DFT results

crystal & space group & system & functional & remark & result & observed \\
\hline
Sr$_2$Fe$_2$OSe$_2$F$_2$(100) surface & I4/mmm, No. 139 & slab thickness = 4.0 Å & HSEsol & doubtful: it includes the strain energy of another functional's geometry & surface energy 0.70 J/m2 & - \\
orthorhombic Sb2Se3 & Pnma & Cl substituting for Se (3-fold site), 1 in 24 & LDA & - & calculated maximum gap around the Fermi energy 0.588 eV; calculated HOMO-LUMO gap 0.000 eV & undoped Sb2Se3 (orthorhombic, Pnma): band gap = 1.2 eV (0 K, approximate) \\
TiWCu(100) surface & P4/nmm, No. 129 & slab thickness = 4.7 Å & HSE & doubtful: it includes the strain energy of another functional's geometry & surface energy 2.86 J/m2 & - \\
Sr3Mg2Au3Sn & Amm2 & (010) surface, 6.7 Å film & MACE-MPA-0 (machine-learned potential) & - & surface energy 0.65 J/m2 & - \\
WTi$_2$VO$_8$ & Cmmm, No. 65 & P$_{O}$ defect (next to 2 Ti and 1 V), on 1 of 16 sublattice sites & GGA-PBEsol & not the ground state & energy of substitution 6.41 eV & - \\
LaScNiP$_2$(10-10) surface & P6$_3$mc, No. 186 & slab thickness = 13.8 Å & MACE-MPA-0 (machine-learned potential) & - & surface energy 1.64 J/m2 & - \\
Sr$_2$ScTaO$_6$ & C2/m, No. 12 & Re$_{Ta}$ defect, on 1 of 4 sublattice sites & HSE & - & cell length a 9.824 Å; length of lattice vector b 5.678 Å; lattice constant c 5.721 Å; mean dopant-site bond length (CN = 6) 1.960 Å; relative change in mean atomic volume -0.579 % & - \\
ordered LaP$_{0.2}$As$_{0.8}$(010) surface & Immm, No. 71 & slab thickness = 12.2 Å & rev-vdW-DF2 & - & work function 3.93 eV & - \\
GaAl$_3$N$_3$Sb & - & neutral Va$_{Al}$ defect (site 3 of 3) in a sheet, periodic cell with 32 atoms & HSE & doubtful & work function 4.58 eV & - \\
Rh$_5$Pt$_2$ & I4/mmm, No. 139 & neutral Va$_{Rh}$ defect (site 1 of 3), periodic cell with 35 atoms & r²SCAN & - & electronic DOS in a window of about ±0.4 eV centered on the Fermi energy 1.404 states/eV per atom & - \\
RhPd$_5$(101) surface & P4/mmm, No. 123 & slab thickness = 10.6 Å & r²SCAN & - & surface energy 1.91 J/m2 & - \\
ordered Ga$_{1.25}$Al$_{0.75}$NP & Pm, No. 6 & neutral Va$_{P}$ defect (site 3 of 4), pure-element reservoirs, 32-atom supercell & HSE & doubtful: it includes the strain energy of another functional's geometry & E$_{form}$ 2.28 eV & - \\
Au$_3$Sb$_2$(0001) surface & P-3m1, No. 164 & slab thickness = 8.2 Å & PBEsol+D3(BJ) & doubtful: it includes the strain energy of another functional's geometry & surface energy 1.74 J/m2 & - \\
ordered Cd$_{0.5}$Hg$_{0.5}$S$_{0.5}$Se$_{0.5}$ & Cm, No. 8 & neutral Va$_{S}$ defect (site 2 of 4), pure-element reservoirs, 32-atom supercell & PBEsol+D3 & doubtful: it includes the strain energy of another functional's geometry & E$_{form}$ 3.41 eV & - \\
Mg$_3$BN$_3$ & P6$_3$/mmc, No. 194 & - & HSE & - & calculated maximum gap around the Fermi energy 2.594 eV; calculated HOMO-LUMO gap 2.594 eV & - \\
TiNi$_4$Cu$_3$ & Fmmm, No. 69 & vanadium dopant on a Ti site, on 1 of 4 sublattice sites & HSE & - & energy of substitution 1.01 eV & - \\